Crystal, Case, Functional, Mean Bader charge of Te [e], Mean Bader charge of Hf [e], Mean Bader charge of O [e]
Te-doped monoclinic HfO₂ (P21/c) with 6.25% of cation sites substituted, "zero stress, one Hf₃₀Te₂O₆₄ special quasirandom structure (SQS)", r²SCAN+rVV10, 2.49, 2.72, -1.36